Formula, Symmetry, Case, Functional, Remark, Result
orthorhombic Ti2TaVSi4, No. 47, +0.75% uniaxial strain along [010], LDA+SOC, -, DOS within ~0.2 eV of EF 0.548 states/eV per atom
monoclinic In4Al2B2Sb3As5, No. 6, -, DFT-r2SCAN, -, heat of formation -0.09 eV/atom
orthorhombic ZnHgSeTe, No. 25, +1% biaxial strain in the (100) plane, SevenNet-0 (machine-learned potential), -, lowest ω_opt(Γ) (< 0 if imaginary) 33.85 cm-1
tetragonal Cr2Ga, No. 139, -, DFT (LDA), doubtful: it includes the strain energy of another functional's geometry, heat of formation -0.06 eV/atom